Simulation summary

amorphous 3:1:1 indium-gallium-zinc oxide, O atom (bonded to 3 In and 1 Ga; to 2 In and 1 Ga without the defect; 3.06 Å from the defect) at an O vacancy (charge 0; the missing O was bonded to 2 In, 1 Ga and 1 Zn; nearest metals Ga at 1.4 Å, In at 2.0 Å, In at 2.2 Å, Zn at 2.6 Å and Ga at 3.2 Å) by r2SCAN (remark: not checked against measurements; a learned potential made the glass; it may ionize in a larger cell; with the core hole its sign may differ) → O 1s binding energy shift in the initial-state approximation, relative to the O mean in the pristine film 0.23 eV, initial-state O 1s core-level shift (CLS) from the same atom's binding energy in the pristine structure -0.30 eV
amorphous ternary oxide containing indium and zinc in a mole ratio of 5 to 1, O atom (bonded to 2 In and 2 Zn; 2.70 Å from the defect) at interstitial H (charge -1; as a hydroxyl; nearest metals Zn at 2.5 Å, Zn at 2.6 Å, In at 2.7 Å, In at 2.7 Å and In at 2.8 Å) by r2SCAN (remark: not checked against measurements; a learned potential made the glass; it may ionize in a larger cell; metals trap two of the electrons, and in HSE06 such forms are almost never as stable as charge +1; without the cell's charged background, about 0.2 eV higher per unit of positive charge; with the core hole its sign may differ) → O 1s binding energy shift in the initial-state approximation, relative to the O mean in the pristine film -0.09 eV, initial-state O 1s core-level shift (CLS) from the same atom's binding energy in the pristine structure -0.17 eV
amorphous 1:4:1 indium-gallium-zinc oxide, O atom (bonded to 2 Ga and 1 Zn; to 2 Ga without the defect; 3.54 Å from the defect) at interstitial H (charge -1; as a hydroxyl; nearest metals Ga at 2.3 Å, Ga at 2.5 Å, Ga at 2.5 Å, Ga at 2.9 Å and In at 3.3 Å) by r2SCAN (remark: not checked against measurements; a learned potential made the glass; metals trap two of the electrons, and in HSE06 such forms are almost never as stable as charge +1; includes a lasting rearrangement of the glass; without the cell's charged background, about 0.2 eV higher per unit of positive charge; with the core hole its sign may differ) → O 1s binding energy shift in the initial-state approximation, relative to the O mean in the pristine film -0.47 eV, initial-state O 1s core-level shift (CLS) from the same atom's binding energy in the pristine structure 0.00 eV
amorphous ternary oxide containing gallium and zinc in a mole ratio of 5 to 1, O atom (bonded to 2 Ga and 1 Zn; 2.87 Å from the defect) at an O vacancy with one H 2.1 Å away (charge -1; as H on metal; the missing O was bonded to 3 Ga; the metals nearest to the vacant site are Ga at 1.5 Å, Ga at 1.6 Å, Ga at 2.1 Å, Ga at 3.2 Å and Zn at 3.3 Å) by r2SCAN (remark: not checked against measurements; a learned potential made the glass; metals trap two of the electrons; without the cell's charged background, about 0.2 eV higher per unit of positive charge; with the core hole its sign may differ) → O 1s binding energy shift in the initial-state approximation, relative to the O mean in the pristine film 0.07 eV, initial-state O 1s core-level shift (CLS) from the same atom's binding energy in the pristine structure -0.20 eV
amorphous Ga-Zn oxide (Ga:Zn = 2:1), O atom (bonded to 2 Ga and 2 Zn; 2.85 Å from the defect) at an O vacancy (charge 0; the missing O was bonded to 2 Ga and 1 Zn; nearest metals Ga at 1.5 Å, Ga at 1.6 Å, Zn at 2.4 Å, Zn at 3.1 Å and Ga at 3.2 Å) by r2SCAN (remark: not checked against measurements; a learned potential made the glass; with the core hole its sign may differ) → O 1s binding energy shift in the initial-state approximation, relative to the O mean in the pristine film 0.14 eV, initial-state O 1s core-level shift (CLS) from the same atom's binding energy in the pristine structure -0.19 eV
amorphous In-Ga-Zn oxide (In:Ga:Zn = 10:1:1), O atom (of a hydroxyl; neighbours Ga at 1.86 Å (which has 5 O), In at 2.24 Å (6 O); H at 0.996 Å; 1.0 Å from the defect) at interstitial H (charge +1; as a hydroxyl; nearest metals Ga at 2.4 Å, In at 2.6 Å, In at 2.8 Å, In at 2.9 Å and Zn at 3.2 Å) by r2SCAN (remark: not checked against measurements; a learned potential made the glass; includes a lasting rearrangement of the glass; without the cell's charged background, about 0.2 eV higher per unit of positive charge; with the core hole its sign may differ) → O 1s binding energy shift in the initial-state approximation, relative to the O mean in the pristine film 0.65 eV, initial-state O 1s core-level shift (CLS) from the same atom's binding energy in the pristine structure 1.08 eV
amorphous-phase Ga2O3, O atom (of a hydroxyl; neighbours Ga at 1.85 Å (which has 5 O), Ga at 2.01 Å (6 O); H at 1.003 Å; 1.0 Å from the defect) at interstitial H (charge -1; as a hydroxyl; nearest metals Ga at 2.4 Å, Ga at 2.5 Å, Ga at 2.7 Å, Ga at 3.3 Å and Ga at 3.3 Å) by r2SCAN (remark: not checked against measurements; a learned potential made the glass; metals trap two of the electrons; includes a lasting rearrangement of the glass; without the cell's charged background, about 0.2 eV higher per unit of positive charge; with the core hole its sign may differ) → O 1s binding energy shift in the initial-state approximation, relative to the O mean in the pristine film -0.07 eV, initial-state O 1s core-level shift (CLS) from the same atom's binding energy in the pristine structure -0.01 eV
amorphous 1:3:6 indium-gallium-zinc oxide, O atom (bonded to 2 Ga and 1 Zn; 2.91 Å from the defect) at an O vacancy (charge +2; the missing O was bonded to 2 Ga and 1 Zn; nearest metals Ga at 2.0 Å, Zn at 2.5 Å, Zn at 3.1 Å, Ga at 3.2 Å and Zn at 3.4 Å) by r2SCAN (remark: not checked against measurements; a learned potential made the glass; includes a lasting rearrangement of the glass; without the cell's charged background, about 0.2 eV higher per unit of positive charge; with the core hole its sign may differ) → O 1s binding energy shift in the initial-state approximation, relative to the O mean in the pristine film 0.06 eV, initial-state O 1s core-level shift (CLS) from the same atom's binding energy in the pristine structure 0.23 eV
amorphous In-Ga oxide (In:Ga = 1:2), O atom (bonded to 1 In and 2 Ga; 2.75 Å from the defect) at an O vacancy holding one H (charge -1; as H on metal; the missing O was bonded to 2 Ga; nearest metals Ga at 1.4 Å, Ga at 1.7 Å, Ga at 2.6 Å, In at 2.9 Å and In at 3.5 Å) by r2SCAN (remark: not checked against measurements; a learned potential made the glass; metals trap two of the electrons, and in HSE06 such forms are almost never as stable as charge +1; without the cell's charged background, about 0.2 eV higher per unit of positive charge; with the core hole its sign may differ) → O 1s binding energy shift in the initial-state approximation, relative to the O mean in the pristine film 0.14 eV, initial-state O 1s core-level shift (CLS) from the same atom's binding energy in the pristine structure 0.08 eV
amorphous In2O3, O atom (neighbours In at 2.05 Å (which has 5 O), In at 2.07 Å (5 O), In at 2.09 Å (6 O)), defect-free, quenched sample 6 by r2SCAN (remark: not checked against measurements; a learned potential made the glass) → O 1s binding energy shift in the initial-state approximation, relative to the O mean in the pristine film -0.49 eV
amorphous 4:1:1 indium-gallium-zinc oxide, O atom (bonded to 3 In and 1 Zn; 3.93 Å from the defect) at interstitial H (charge -1; as a hydroxyl; nearest metals Zn at 2.4 Å, In at 2.6 Å, In at 2.7 Å, In at 3.0 Å and In at 3.3 Å) by r2SCAN (remark: not checked against measurements; a learned potential made the glass; metals trap two of the electrons, and in HSE06 such forms are almost never as stable as charge +1; includes a lasting rearrangement of the glass; without the cell's charged background, about 0.2 eV higher per unit of positive charge; with the core hole its sign may differ) → O 1s binding energy shift in the initial-state approximation, relative to the O mean in the pristine film 0.46 eV, initial-state O 1s core-level shift (CLS) from the same atom's binding energy in the pristine structure 0.23 eV
amorphous-phase InGaZnO4, O atom (bonded to 2 In, 1 Ga and 1 Zn; 2.88 Å from the defect) at an O vacancy with one H 2.3 Å away (charge -1; as H on metal; the missing O was bonded to 3 In and 1 Ga; the metals nearest to the vacant site are In at 1.9 Å, In at 1.9 Å, Ga at 2.1 Å, In at 2.6 Å and Ga at 3.6 Å) by r2SCAN (remark: not checked against measurements; a learned potential made the glass; it may ionize in a larger cell; metals trap two of the electrons, and in HSE06 such forms are almost never as stable as charge +1; without the cell's charged background, about 0.2 eV higher per unit of positive charge; with the core hole its sign may differ) → O 1s binding energy shift in the initial-state approximation, relative to the O mean in the pristine film -0.02 eV, initial-state O 1s core-level shift (CLS) from the same atom's binding energy in the pristine structure 0.04 eV
amorphous In-Ga oxide (In:Ga = 1:5), O atom (bonded to 1 In and 2 Ga; 3.06 Å from the defect) at an O vacancy holding two H (charge +2; as one H on metal and a hydroxyl; the missing O was bonded to 3 Ga; nearest metals Ga at 1.8 Å, Ga at 2.1 Å, Ga at 2.1 Å, Ga at 3.1 Å and Ga at 3.6 Å) by r2SCAN (remark: not checked against measurements; a learned potential made the glass; without the cell's charged background, about 0.2 eV higher per unit of positive charge; with the core hole its sign may differ) → O 1s binding energy shift in the initial-state approximation, relative to the O mean in the pristine film 0.12 eV, initial-state O 1s core-level shift (CLS) from the same atom's binding energy in the pristine structure 0.05 eV
amorphous 5:1:6 indium-gallium-zinc oxide, O atom (bonded to 3 In and 1 Zn; 2.54 Å from the defect) at interstitial H (charge -1; as H on metal; nearest metals Zn at 1.7 Å, Zn at 1.9 Å, In at 2.3 Å, Zn at 2.5 Å and Zn at 3.1 Å) by r2SCAN (remark: not checked against measurements; a learned potential made the glass; usually not the lowest form at this charge; includes a lasting rearrangement of the glass; without the cell's charged background, about 0.2 eV higher per unit of positive charge; with the core hole its sign may differ) → O 1s binding energy shift in the initial-state approximation, relative to the O mean in the pristine film 0.04 eV, initial-state O 1s core-level shift (CLS) from the same atom's binding energy in the pristine structure 0.41 eV
amorphous ternary oxide containing gallium and zinc in a mole ratio of 1 to 1, O atom (bonded to 2 Ga and 1 Zn; 2.93 Å from the defect) at interstitial H (charge -1; as a hydroxyl; nearest metals Zn at 2.4 Å, Ga at 2.5 Å, Ga at 2.6 Å, Zn at 2.6 Å and Ga at 2.9 Å) by r2SCAN (remark: not checked against measurements; a learned potential made the glass; metals trap two of the electrons; without the cell's charged background, about 0.2 eV higher per unit of positive charge; with the core hole its sign may differ) → O 1s binding energy shift in the initial-state approximation, relative to the O mean in the pristine film -0.03 eV, initial-state O 1s core-level shift (CLS) from the same atom's binding energy in the pristine structure 0.18 eV
amorphous 2:3:1 indium-gallium-zinc oxide, O atom (bonded to 2 In, 1 Ga and 1 Zn; 3.40 Å from the defect) at an O vacancy (charge 0; the missing O was bonded to 2 In and 2 Ga; nearest metals Ga at 1.6 Å, In at 1.8 Å, In at 2.5 Å, Ga at 2.8 Å and Zn at 2.9 Å) by r2SCAN (remark: not checked against measurements; a learned potential made the glass; with the core hole its sign may differ) → O 1s binding energy shift in the initial-state approximation, relative to the O mean in the pristine film 0.33 eV, initial-state O 1s core-level shift (CLS) from the same atom's binding energy in the pristine structure 0.50 eV
amorphous 2:1:3 indium-gallium-zinc oxide, O atom (bonded to 3 Zn; 3.31 Å from the defect) at an O vacancy with one H 3.6 Å away (charge -1; as H on metal; the missing O was bonded to 1 In, 2 Ga and 1 Zn; the metals nearest to the vacant site are Ga at 1.3 Å, In at 1.7 Å, Zn at 2.7 Å, Ga at 3.1 Å and Zn at 3.3 Å) by r2SCAN (remark: not checked against measurements; a learned potential made the glass; metals trap two of the electrons, and in HSE06 such forms are almost never as stable as charge +1; without the cell's charged background, about 0.2 eV higher per unit of positive charge; with the core hole its sign may differ) → O 1s binding energy shift in the initial-state approximation, relative to the O mean in the pristine film -0.39 eV, initial-state O 1s core-level shift (CLS) from the same atom's binding energy in the pristine structure -0.23 eV
amorphous ternary oxide containing indium and gallium in a mole ratio of 2 to 1, O atom (bonded to 4 In; 2.22 Å from the defect) at an O vacancy (charge +2; the missing O was bonded to 2 In and 1 Ga; nearest metals Ga at 2.6 Å, In at 2.6 Å, In at 2.8 Å, In at 3.2 Å and In at 3.4 Å) by r2SCAN (remark: not checked against measurements; a learned potential made the glass; includes a lasting rearrangement of the glass; without the cell's charged background, about 0.2 eV higher per unit of positive charge; with the core hole its sign may differ) → O 1s binding energy shift in the initial-state approximation, relative to the O mean in the pristine film 0.52 eV, initial-state O 1s core-level shift (CLS) from the same atom's binding energy in the pristine structure 0.31 eV
amorphous In-Ga-Zn oxide (In:Ga:Zn = 1:1:4), O atom (bonded to 2 In and 2 Zn; 3.22 Å from the defect) at an O vacancy with one H 3.4 Å away (charge -1; as H on metal; the missing O was bonded to 1 Ga and 2 Zn; the metals nearest to the vacant site are Zn at 1.6 Å, Zn at 1.7 Å, Zn at 2.1 Å, Zn at 2.2 Å and Zn at 3.3 Å) by r2SCAN (remark: not checked against measurements; a learned potential made the glass; it may ionize in a larger cell; metals trap two of the electrons, and in HSE06 such forms are almost never as stable as charge +1; includes a lasting rearrangement of the glass; without the cell's charged background, about 0.2 eV higher per unit of positive charge; with the core hole its sign may differ) → O 1s binding energy shift in the initial-state approximation, relative to the O mean in the pristine film -0.13 eV, initial-state O 1s core-level shift (CLS) from the same atom's binding energy in the pristine structure -0.06 eV
amorphous 2:1:2 indium-gallium-zinc oxide, O vacancy holding two H (charge 0) by r2SCAN (remark: not checked against measurements; a learned potential made the glass; with the core hole its sign may differ; some sites include a lasting rearrangement of the glass) → initial-state ΔE_B(O 1s) (mean for the defect's O neighbors within 4 Å, referenced to the same atoms in the defect-free cell, averaged over 7 sites) 0.02 eV, O 1s core-level shift ΔE_B in the initial-state approximation, averaged over all O within 4 Å of the defect and referenced to those atoms without the defect (lowest value among 7 sites) -0.06 eV, initial-state chemical shift of the O 1s binding energy (average for neighbouring O atoms up to 4 Å from the defect, relative to their own defect-free values, upper end of the range over 7 sites) 0.14 eV, 1σ dispersion of the initial-state O 1s binding energy shift among 7 sites, averaged per site over O within 4 Å of the defect, relative to the same atoms without the defect 0.08 eV
amorphous 3:2:1 indium-gallium-zinc oxide, O atom (bonded to 3 In; to 4 In without the defect; 2.34 Å from the defect) at an O vacancy holding one H (charge -1; as H on metal; the missing O was bonded to 2 In, 1 Ga and 1 Zn; nearest metals Zn at 1.8 Å, Ga at 2.0 Å, In at 2.2 Å, In at 2.6 Å and In at 3.3 Å) by r2SCAN (remark: not checked against measurements; a learned potential made the glass; it may ionize in a larger cell; metals trap two of the electrons, and in HSE06 such forms are almost never as stable as charge +1; includes a lasting rearrangement of the glass; without the cell's charged background, about 0.2 eV higher per unit of positive charge; with the core hole its sign may differ) → O 1s binding energy shift in the initial-state approximation, relative to the O mean in the pristine film 0.15 eV, initial-state O 1s core-level shift (CLS) from the same atom's binding energy in the pristine structure 0.39 eV
amorphous ternary oxide containing indium and gallium in a mole ratio of 1 to 1, O atom (bonded to 3 Ga; 3.23 Å from the defect) at an O vacancy with one H 3.0 Å away (charge +1; as H on metal; the missing O was bonded to 2 In and 2 Ga; the metals nearest to the vacant site are In at 2.2 Å, Ga at 2.4 Å, Ga at 2.4 Å, In at 2.8 Å and Ga at 3.4 Å) by r2SCAN (remark: not checked against measurements; a learned potential made the glass; without the cell's charged background, about 0.2 eV higher per unit of positive charge; with the core hole its sign may differ) → O 1s binding energy shift in the initial-state approximation, relative to the O mean in the pristine film 0.34 eV, initial-state O 1s core-level shift (CLS) from the same atom's binding energy in the pristine structure -0.14 eV
amorphous 2:1:1 indium-gallium-zinc oxide, interstitial H (charge -1) by r2SCAN (remark: not checked against measurements; a learned potential made the glass; without the cell's charged background, about 0.2 eV higher per unit of positive charge; with the core hole its sign may differ; some sites aren't minima in HSE06; some sites include a lasting rearrangement of the glass; most sites probably have a lower form) → initial-state ΔE_B(O 1s) (mean for the defect's O neighbors within 4 Å, referenced to the same atoms in the defect-free cell, averaged over 32 sites) -0.10 eV, O 1s core-level shift ΔE_B in the initial-state approximation, averaged over all O within 4 Å of the defect and referenced to those atoms without the defect (lowest value among 32 sites) -0.21 eV, initial-state chemical shift of the O 1s binding energy (average for neighbouring O atoms up to 4 Å from the defect, relative to their own defect-free values, upper end of the range over 32 sites) 0.16 eV
amorphous ternary oxide containing indium and zinc in a mole ratio of 1 to 3, O atom (bonded to 2 In and 2 Zn; 2.59 Å from the defect) at an O vacancy with one H 2.2 Å away (charge -1; as H on metal; the missing O was bonded to 1 In and 3 Zn; the metals nearest to the vacant site are Zn at 1.6 Å, In at 1.9 Å, Zn at 2.1 Å, Zn at 2.2 Å and Zn at 3.2 Å) by r2SCAN (remark: not checked against measurements; a learned potential made the glass; the structure isn't a minimum in HSE06; it may ionize in a larger cell; metals trap two of the electrons, and in HSE06 such forms are almost never as stable as charge +1; without the cell's charged background, about 0.2 eV higher per unit of positive charge; with the core hole its sign may differ) → O 1s binding energy shift in the initial-state approximation, relative to the O mean in the pristine film -0.10 eV, initial-state O 1s core-level shift (CLS) from the same atom's binding energy in the pristine structure -0.15 eV